Simulation summary

| Crystal | Space group | lab value | Theory | Remark | ΔE_f [eV/atom] |
|---|---|---|---|---|---|
| Eu-Ir-Pt compound Eu2Ir3Pt | R-3m, #166 | - | DFT-PBEsol | - | -0.67 |
| CsSnFBr2 | P21/m, #11 | - | vdW-DF3-opt1 | doubtful: it includes the strain energy of another functional's geometry | -1.90 |
| InGa5PAs5 | P1, #1 | - | DFT-PBEsol | - | -0.29 |
| B20 RuGe | P213, #198 | - | DFT-PBEsol | - | -0.33 |
| titanium indium bismuth arsenide (Ti15In6Bi2As) | Fmmm, #69 | - | DFT-HSE06 | doubtful: it includes the strain energy of another functional's geometry | -0.26 |
| Ca-Ir-Al-Ga compound CaIrAl3Ga3 | P4mm, #99 | - | LAK | doubtful: it includes the strain energy of another functional's geometry | -0.46 |
| Y3Al | Pm-3m | - | SCAN+rVV10 | doubtful: it includes the strain energy of another functional's geometry | -0.20 |
| barium titanium tin oxide (Ba2TiSnO6) | Fm-3m, #225 | - | DFT-r2SCAN | - | -2.98 |
| zircon-type LuVO4 | - | - | DFT-HSE06 | - | -3.15 |
| Rh-Pt-Zn compound RhPt2Zn | R-3m, #166 | - | r2SCAN+D3(BJ) | doubtful: it includes the strain energy of another functional's geometry | -0.23 |
| zirconium aluminum phosphide (Zr6Al2P) | P-62m, #189 | - | DFT-r2SCAN | - | -0.68 |
| cesium potassium sodium arsenide (Cs4KNaAs2) | P-6m2, #187 | - | PET-OMat-S (machine-learned potential) | - | -0.30 |
| HgZn3SSe3 | Cm, #8 | - | DFT-HSE06 | - | -0.73 |
| Ta5W2CN6 | P3m1, #156 | - | DFT-r2SCAN | - | -0.86 |
| barium tungsten oxide (BaWO4) | P21/m, #11 | BaWO4 (I41/a): formation enthalpy = -407.7 kcal/mol (298 K) | SOGGA | doubtful: it includes the strain energy of another functional's geometry | -2.58 |
| vanadium tantalum niobium carbide (VTaNbC3) | P3m1, #156 | - | DFT-HSE06 | - | -0.63 |
| barium ruthenium germanide (BaRu2Ge2) | Fddd, #70 | - | DFT-HSE06 | doubtful: it includes the strain energy of another functional's geometry | -0.59 |
| hafnium palladium copper silicide (HfPdCuSi2) | I-4m2, #119 | - | DFT-PBEsol | - | -0.65 |
| Ba3SrO3 | R3m | - | N12 | - | -2.03 |
| Ta3Mo2Fe | P4/mmm | - | TM | doubtful: it includes the strain energy of another functional's geometry | -0.15 |
| Mn2MoWPt2Ni2 | Fmmm | - | PET-OMat-S (machine-learned potential) | - | -0.16 |
| In5NAsP2Sb | Pm | - | PET-OMAD-S (machine-learned potential) | - | 0.02 |
| Rb3KZn2SnPb | Pm, #6 | - | DFT-HSE06 | - | -0.16 |
| CoAsS | P213, #198 | - | MACE-MPA-0 (machine-learned potential) | - | -0.44 |